Simulation summary

orthorhombic MgCdTe2 (space group Amm2) was studied in r2SCAN+rVV10 and r2SCAN, where its maximum thickness-shear electromechanical coupling coefficient k² equals 0.3 %, its maximum effective transverse piezoelectric coefficient e31,f equals 0.05 C/m² and its highest figure of merit for piezoelectric energy harvesting equals 0.04 GPa.
triclinic Fe3(SO4)2(OH)5·2H2O (space group P1) was studied in r2SCAN+U+rVV10 and HSE06, where its maximum thickness-shear electromechanical coupling coefficient k² equals 6.7 %, its maximum effective transverse piezoelectric coefficient e31,f equals 0.49 C/m² and its highest figure of merit for piezoelectric energy harvesting equals 3.1 GPa.
Within DFT-r2SCAN, BaSr3Zr4O12 (space group Pm) is found to have a maximum thickness-shear electromechanical coupling coefficient k² of 0.3 %, a maximum effective transverse piezoelectric coefficient e31,f of 0.43 C/m² and a highest figure of merit for piezoelectric energy harvesting of 0.48 GPa.
Within r2SCAN+U and HSE06, tetragonal MnTiSnO6 (space group P4_2nm) is found to have a maximum thickness-shear electromechanical coupling coefficient k² of 0.1 %, a maximum effective transverse piezoelectric coefficient e31,f of 0.17 C/m² and a highest figure of merit for piezoelectric energy harvesting of 0.14 GPa.
Within DFT-r2SCAN, triclinic Cu2InAlSeS3 (space group P1) is found to have a maximum thickness-shear electromechanical coupling coefficient k² of 1.3 %, a maximum effective transverse piezoelectric coefficient e31,f of 0.22 C/m² and a highest figure of merit for piezoelectric energy harvesting of 0.5 GPa.
Within DFT-r2SCAN, orthorhombic LaCuO3 (space group Ama2) is found to have a maximum thickness-shear electromechanical coupling coefficient k² of 1.3 %, a maximum effective transverse piezoelectric coefficient e31,f of 0.24 C/m² and a highest figure of merit for piezoelectric energy harvesting of 0.4 GPa.
trigonal LaPtSbO6 (space group P312) was studied in DFT-r2SCAN, where its maximum thickness-shear electromechanical coupling coefficient k² equals 2.1 %, its maximum effective transverse piezoelectric coefficient e31,f equals 0.58 C/m² and its highest figure of merit for piezoelectric energy harvesting equals 2.8 GPa.
orthorhombic Ni3Cr2O8 (space group C222_1) was studied in PBEsol+U, where its maximum thickness-shear electromechanical coupling coefficient k² equals 0.9 %, its maximum effective transverse piezoelectric coefficient e31,f equals 0.46 C/m² and its highest figure of merit for piezoelectric energy harvesting equals 1.6 GPa.
Within DFT-r2SCAN, orthorhombic Ba2LaInO5 (space group Cmc2_1) is found to have a maximum thickness-shear electromechanical coupling coefficient k² of 0.4 %, a maximum effective transverse piezoelectric coefficient e31,f of 0.23 C/m² and a highest figure of merit for piezoelectric energy harvesting of 0.3 GPa.
cubic Cu6TaNbSe8 (space group F-43m) was studied in DFT-r2SCAN, where its maximum thickness-shear electromechanical coupling coefficient k² equals 1.0 %, its maximum effective transverse piezoelectric coefficient e31,f equals 0.14 C/m² and its highest figure of merit for piezoelectric energy harvesting equals 0.31 GPa.
Within DFT-r2SCAN, CuAu-ordered InGaP2 (space group P-4m2) is found to have a maximum thickness-shear electromechanical coupling coefficient k² of 0.1 %, a maximum effective transverse piezoelectric coefficient e31,f of 0.09 C/m² and a highest figure of merit for piezoelectric energy harvesting of 0.1 GPa.
MnGa2Se4 (space group I-42m) was studied in r2SCAN and PBEsol+U, where its maximum thickness-shear electromechanical coupling coefficient k² equals 0.2 %, its maximum effective transverse piezoelectric coefficient e31,f equals 0.07 C/m² and its highest figure of merit for piezoelectric energy harvesting equals 0.1 GPa.
Within r2SCAN+U and HSE06, CaLaMnSnO6 (space group P1) is found to have a maximum thickness-shear electromechanical coupling coefficient k² of 0.3 %, a maximum effective transverse piezoelectric coefficient e31,f of 0.35 C/m² and a highest figure of merit for piezoelectric energy harvesting of 0.66 GPa.
Within DFT-r2SCAN, chalcopyrite BeSiAs2 is found to have a maximum thickness-shear electromechanical coupling coefficient k² of 0.5 %, a maximum effective transverse piezoelectric coefficient e31,f of 0.18 C/m² and a highest figure of merit for piezoelectric energy harvesting of 0.4 GPa.
Within r2SCAN and HSE06, orthorhombic CaMnOSe (space group Cmc2_1) is found to have a maximum thickness-shear electromechanical coupling coefficient k² of 5.2 %, a maximum effective transverse piezoelectric coefficient e31,f of 0.48 C/m² and a highest figure of merit for piezoelectric energy harvesting of 2.6 GPa.
trigonal BaGaSnH (space group P3m1) was studied in DFT-r2SCAN, where its maximum thickness-shear electromechanical coupling coefficient k² equals 2.1 %, its maximum effective transverse piezoelectric coefficient e31,f equals 0.44 C/m² and its highest figure of merit for piezoelectric energy harvesting equals 1.3 GPa.
Au3NbTe4 (space group P-43m) was studied in r2SCAN+rVV10 and r2SCAN, where its maximum thickness-shear electromechanical coupling coefficient k² equals 1.5 %, its maximum effective transverse piezoelectric coefficient e31,f equals 0.19 C/m² and its highest figure of merit for piezoelectric energy harvesting equals 0.37 GPa.
orthorhombic Li2SnTeO6 (space group Pnn2) was studied in DFT-r2SCAN, where its maximum thickness-shear electromechanical coupling coefficient k² equals 3.4 %, its maximum effective transverse piezoelectric coefficient e31,f equals 0.62 C/m² and its highest figure of merit for piezoelectric energy harvesting equals 3.2 GPa.
Within DFT-r2SCAN, tetragonal MgCdS2 (space group P-4m2) is found to have a maximum thickness-shear electromechanical coupling coefficient k² of 4.7 %, a maximum effective transverse piezoelectric coefficient e31,f of 0.33 C/m² and a highest figure of merit for piezoelectric energy harvesting of 1.6 GPa.
Within DFT-r2SCAN, monoclinic Cd3O2S (space group Cc) is found to have a maximum thickness-shear electromechanical coupling coefficient k² of 15.7 %, a maximum effective transverse piezoelectric coefficient e31,f of 0.91 C/m² and a highest figure of merit for piezoelectric energy harvesting of 7.6 GPa.
triclinic Ag3FeF8 (space group P1) was studied in PBEsol+U, where its maximum thickness-shear electromechanical coupling coefficient k² equals 1.2 %, its maximum effective transverse piezoelectric coefficient e31,f equals 0.16 C/m² and its highest figure of merit for piezoelectric energy harvesting equals 0.45 GPa.
orthorhombic silicon(II) sulfide (space group Cmc2_1) was studied in r2SCAN+rVV10 and r2SCAN, where its maximum thickness-shear electromechanical coupling coefficient k² equals 0.7 %, its maximum effective transverse piezoelectric coefficient e31,f equals 0.08 C/m² and its highest figure of merit for piezoelectric energy harvesting equals 0.1 GPa.
Within DFT-r2SCAN, orthorhombic zinc tantalate (space group Imm2) is found to have a maximum thickness-shear electromechanical coupling coefficient k² of 29.1 %, a maximum effective transverse piezoelectric coefficient e31,f of 5.64 C/m² and a highest figure of merit for piezoelectric energy harvesting of 56.1 GPa.
Cd4Te3Se (space group P-43m) was studied in r2SCAN+rVV10 and r2SCAN, where its maximum thickness-shear electromechanical coupling coefficient k² equals 0.6 %, its maximum effective transverse piezoelectric coefficient e31,f equals 0.12 C/m² and its highest figure of merit for piezoelectric energy harvesting equals 0.2 GPa.
MgGaAlSe4 (space group I-4) was studied in r2SCAN+rVV10 and r2SCAN, where its maximum thickness-shear electromechanical coupling coefficient k² equals 1.5 %, its maximum effective transverse piezoelectric coefficient e31,f equals 0.22 C/m² and its highest figure of merit for piezoelectric energy harvesting equals 0.62 GPa.
Within r2SCAN+U and HSE06, trigonal MnInAlF6 (space group P312) is found to have a maximum thickness-shear electromechanical coupling coefficient k² of 14.3 %, a maximum effective transverse piezoelectric coefficient e31,f of 0.69 C/m² and a highest figure of merit for piezoelectric energy harvesting of 5.8 GPa.
tetragonal nickel gallium oxide (space group P4_122) was studied in r2SCAN+U and PBEsol+U, where its maximum thickness-shear electromechanical coupling coefficient k² equals 0.0 %, its maximum effective transverse piezoelectric coefficient e31,f equals 0.00 C/m² and its highest figure of merit for piezoelectric energy harvesting equals 0 GPa.
Within r2SCAN+rVV10 and r2SCAN, tetragonal MgBeTe2 (space group P-4m2) is found to have a maximum thickness-shear electromechanical coupling coefficient k² of 0.3 %, a maximum effective transverse piezoelectric coefficient e31,f of 0.08 C/m² and a highest figure of merit for piezoelectric energy harvesting of 0.09 GPa.
orthorhombic dilithium metasilicate (space group Cmc2_1) was studied in DFT-r2SCAN, where its maximum thickness-shear electromechanical coupling coefficient k² equals 10.5 %, its maximum effective transverse piezoelectric coefficient e31,f equals 0.66 C/m² and its highest figure of merit for piezoelectric energy harvesting equals 6.8 GPa.
Within r2SCAN+rVV10 and r2SCAN, tetragonal silicon ditelluride (space group I-42d) is found to have a maximum thickness-shear electromechanical coupling coefficient k² of 0.3 %, a maximum effective transverse piezoelectric coefficient e31,f of 0.10 C/m² and a highest figure of merit for piezoelectric energy harvesting of 0.1 GPa.
triclinic ZnSc2VO6 (space group P1) was studied in r2SCAN+U and HSE06, where its maximum thickness-shear electromechanical coupling coefficient k² equals 14.4 %, its maximum effective transverse piezoelectric coefficient e31,f equals 2.10 C/m² and its highest figure of merit for piezoelectric energy harvesting equals 19.2 GPa.
Within DFT-r2SCAN, 4H-aluminium nitride (space group P6_3mc) is found to have a maximum thickness-shear electromechanical coupling coefficient k² of 2.8 %, a maximum effective transverse piezoelectric coefficient e31,f of 0.64 C/m² and a highest figure of merit for piezoelectric energy harvesting of 5.2 GPa.